{"compound": "intermediate in the formation of Ge(NH2)4 and HCl from GeCl(NH2)3 and NH3 by vapor-phase protonolysis", "system": "spin multiplicity 1, reacting bonds limited to the existing H-N and the new Ge-N", "method": "ωB97X-D3(BJ)", "d(H–Cl) for the bond formed by the reaction [Å]": 1.90, "H-Cl Mayer bond order (bond formed by the reaction)": 0.32}
{"compound": "reaction AlH3(N(CH3)3)* → AlH3* + N(CH3)3* on Al-terminated Al3Ti(110) precovered with 3.6 N(CH3)2 per nm²", "system": "cell cross-section 1.4 nm^2", "method": "r²SCAN+rVV10//rev-vdW-DF2", "remark": "the same calculation in rev-vdW-DF2 missed its lab check on clean surfaces' barriers; an adsorbed state may be short-lived; it may split as it lands; getting through the layer probably has a higher barrier; no saddle, as the path falls straight to the products; the top lies below the separated reactants or products", "E_a along the proposed path (from the adsorbed reactant) [eV]": -0.25}
{"compound": "amorphous Ga-Zn oxide (Ga:Zn = 5:1)", "system": "Ga atom (neighbours O at 1.83, 1.94, 1.98 and 2.20 Å; H at 1.55 Å; nearest metal Ga at 3.00 Å; 1.55 Å from the defect) at interstitial H (charge -1; as H on metal; nearest metals Ga at 1.5 Å, Ga at 2.4 Å, Ga at 2.6 Å, Ga at 3.0 Å and Ga at 3.1 Å)", "method": "r²SCAN ΔSCF", "remark": "not checked against measurements; a learned potential made the glass; usually not the lowest form at this charge; without the cell's charged background, about 0.2 eV higher per unit of positive charge", "Ga 2p core-level binding energy shift relative to the Ga average in the defect-free film [eV]": -0.73}
{"compound": "bond scission CH3CH(CH3)OH(a) → CH3CH(CH2)OH(a) + H(a) on Mo(110) with an ethylbenzene adlayer of 1.7 molecules/nm²", "system": "1.75 nm² cell, PhEt: ethylbenzene", "method": "rev-vdW-DF2", "remark": "the search may have missed a lower arrangement of the layer", "carbon-hydrogen distance in the activated complex (bond being broken) [Å]": 1.48, "rigid-slab imaginary frequency at the first-order saddle point, given as a positive number [1/cm]": 1079, "total net Bader charge of the adsorbed species in the TS geometry [e]": -0.41, "ZPE difference between transition state and initial state [eV]": -0.16}
{"compound": "amorphous In-Zn mixed oxide with a molar In-to-Zn ratio of 2:1", "system": "In atom (bonded to 6 O; to 5 O without the defect; 3.88 Å from the defect) at an O vacancy holding two H (charge 0; as two H on metals; the missing O was bonded to 3 In and 1 Zn; nearest metals In at 2.0 Å, In at 2.1 Å, In at 2.4 Å, Zn at 2.7 Å and In at 3.3 Å)", "method": "DFT (r2SCAN)", "remark": "not checked against measurements; a learned potential made the glass; with the core hole its sign may differ", "initial-state ΔBE(In 1s) vs. the In mean in the defect-free film [eV]": -0.21, "initial-state contribution to the In 1s binding energy shift, referenced to the same atom with no defect present [eV]": 0.04}
{"compound": "amorphous In-Ga mixed oxide with a molar In-to-Ga ratio of 1:2", "system": "O atom (bonded to 2 In and 1 Ga at 1.82 to 2.21 Å), pristine, quenched model 8", "method": "HSE06 on r²SCAN geometries", "remark": "such values missed their lab check; a learned potential made the glass", "¹⁷O quadrupole coupling constant (C_Q) [MHz]": 5.49}
{"compound": "a Si dangling bond (backed by two Si and one O) near the interface of Al2O3 on Si(001)", "system": "0.6 Å into the Si from interface 2, the lower (001) face of Si against Al2O3, total charge 0, reaction: Si• + NH3 → Si-NH2 + H", "method": "r²SCAN+rVV10 + transition-state theory with a kT/h prefactor", "remark": "one path at one site in one model; the bonds that change differ from those named; the released atom ends up bonded, not free; not checked against measurements", "log10(k_rev/s⁻¹) with zero-point energy correction at 125 °C": 0.9, "log10(k_rev/s⁻¹) with zero-point energy correction at 400 °C": 6.0}
{"compound": "initially bare W(110), then modified (added H: 10.6 per nm²)", "system": "recoil ejection of H from the surface, kick along the outward normal to the H atom, which has 3 H-W bonds to the surface and is outermost, 0.85 nm² cell at 0 K, one trajectory after a recoil of 3.454 eV", "method": "r²SCAN molecular dynamics", "kinetic energy of the hydrogen atom's motion normal to the surface at 2.15 fs into the trajectory [eV]": 2.89, "kinetic energy of the hydrogen atom's motion normal to the surface at 4.65 fs into the trajectory [eV]": 1.82, "kinetic energy of the hydrogen atom's motion normal to the surface at 7.95 fs into the trajectory [eV]": 0.84, "kinetic energy of the hydrogen atom's motion normal to the surface at 12.65 fs into the trajectory [eV]": 0.39, "kinetic energy of the hydrogen atom's motion normal to the surface at 18.82 fs into the trajectory [eV]": 0.20}